{"compound": "Y2PdGe", "space_group": "P2_1/m", "method": "PBEsol", "remark": "without LO-TO splitting", "highest zone-center phonon [cm-1]": 186}
{"compound": "Pd5Ag4", "space_group": "I4/mmm", "system": "(100) surface plane, 4.2 Å film", "method": "HSE06", "work function [eV]": 4.38}
{"compound": "ScMnNi4", "space_group": "F-43m", "method": "HSE06", "density of states within about 0.4 eV of the Fermi level [states/eV per atom]": 0.450, "spin polarisation near the Fermi level [%]": -43.22, "largest spin moment on one atom [μB]": 4.337}
{"compound": "ZnIn4P4S", "space_group": "R3m", "system": "(11-20) surface plane, 8.2 Å film", "method": "PBEsol+U", "electron affinity [eV]": 4.04}
{"compound": "Tl2TeCl4IBr", "space_group": "I4", "method": "PET-OMat-S (machine-learned potential)", "formation energy [eV/atom]": -0.90}
{"compound": "Mg3La3Au2In", "space_group": "P31m", "system": "substitutional zinc impurity at the magnesium site (Zn_{Mg}), 1 in 9", "method": "vdW-DF3-opt2", "density of states within about 0.4 eV of the Fermi level [states/eV per atom]": 0.762}
{"compound": "K3Na3Bi2", "space_group": "P3m1", "system": "(11-20) surface plane, 8.4 Å film", "method": "HSEsol", "remark": "doubtful: it includes the strain energy of another functional's geometry", "surface energy [J/m2]": 0.31}
{"compound": "BaSn2O3", "space_group": "C2/c", "method": "HSE06", "theoretical band gap [eV]": 1.73}